Simulation summary

| formula | symmetry | case | method | remark | result |
|---|---|---|---|---|---|
| Ca2PtAu | Amm2 | neutral Pt-on-Au antisite, 24-atom cell | DFT-r2SCAN | - | avg. 1NN radial relaxation around the defect (+ outward, − inward) -0.045 Å; largest displacement of a host atom 0.075 Å |
| Pd5HgSe | P4/mmm | Cl substituting for Se, 1 in 4 | r2SCAN+SOC | doubtful: it includes the strain energy of another functional's geometry | energy of substitution 1.56 eV |
| Hf2Sn2PtSe10 | - | As substituting for Se (site 3 of 10) in a sheet, 10% As | DFT-PBEsol | doubtful | work function Φ 5.34 eV |
| WMoS3Se | - | Sb substituting for Se in a sheet, 1 in 6 | DFT-r2SCAN | - | energy of substitution 2.28 eV |
| ordered RhGa₀.₂₅Al₀.₇₅ | P4/mmm | substitutional Au on the Rh site (Au(Rh)), 1 in 16 | HSE03 | - | DOS within ~0.4 eV of E_F 0.347 states/eV per atom |
| FGaS | - | neutral Ga vacancy (V(Ga)) in a sheet, 48-atom cell | WC | doubtful | electron affinity 6.47 eV |
| orthorhombic NiGe | Pnma | (110) surface, 7.2 Å film | optB86b-vdW | - | computed band gap 0.00 eV |
| half-Heusler AsIrZr | F4̄3m | substitutional Fe on the Ir site (Fe(Ir)), 1 in 8 | DFT-r2SCAN | - | unit-cell parameter a 6.097 Å; average bond length at the dopant site (8 nearest neighbors) 2.569 Å; relative change in volume per atom -1.275 % |